DFT results

Cu3IrMn4O12 (P1, #1)
functional: r2SCAN meta-GGA
density: 6.68 g/cm³
energy above competing phases: 64 meV/atom
cohesive energy: 4.74 eV/atom

Ca2O4Zr (Pbam, #55)
functional: HSE06 hybrid DFT
calculated least direct gap: 5.47 eV

α-BaHfO8P2
functional: HSE06 hybrid DFT
formation energy: -3.00 eV/atom

AsRuTi (Ima2, #46)
functional: r2SCAN+rVV10
magnetic moment: 0.10 μB/atom

Ca3Co2Ni7 (R-3m)
functional: r2SCAN meta-GGA
largest atomic moment: 1.96 μB
magnetisation: 0.41 T
size of the spin polarisation at Fermi level: 36 %
lead of parallel spins over the best other order: 15 meV per magnetic atom

sodium orthothiosilicate (P-421c, #114)
functional: DFT (PBE)
bulk modulus: 18 GPa

Ge6LiMn6 (P6/mmm, #191)
functional: r2SCAN meta-GGA
volume: 14.2 Å³/atom

CNaNpO5 (Pmn21, #31)
functional: r2SCAN meta-GGA
remark: the magnetic order is undecided
largest atomic moment: 1.56 μB
magnetisation: 0.21 T
lead of parallel spins over the best other order: 0.0 meV per magnetic atom

RbAgCdTe2 (I-4m2)
functional: HSEsol
formation energy: -0.68 eV/atom

Li2BaSnS4 (I-42m)
functional: r2SCAN meta-GGA
density: 3.45 g/cm³
energy above competing phases: -38 meV/atom
cohesive energy: 3.99 eV/atom
lab value: density 3.52 g/cm³ (tetragonal, calculated from X-ray cell)

half-Heusler PtSnTi
functional: derived from r2SCAN and from the RPA on formation and cohesion (on PBE's orbitals)
correction by the RPA to the formation energy: 0.03 eV per atom

CsO3TiTl (Cmcm, #63)
functional: HSEsol
calculated least direct gap: 4.35 eV
density: 6.12 g/cm³

Sc4CSb2 (I4/mmm)
functional: r2SCAN meta-GGA
magnetic moment: 0.17 μB/atom

Cu2SrTe4Th (P-3m1, #164)
functional: HSEsol
calculated least direct gap: 1.06 eV
density: 6.67 g/cm³
energy above competing phases: 70 meV/atom

Cl3CrNa (Pnma, #62)
functional: r2SCAN+rVV10
density: 2.86 g/cm³
cohesive energy: 3.48 eV/atom

F6LiRb2Y (Fm-3m, #225)
functional: r2SCAN meta-GGA
density: 4.08 g/cm³
energy above competing phases: 30 meV/atom
cohesive energy: 4.85 eV/atom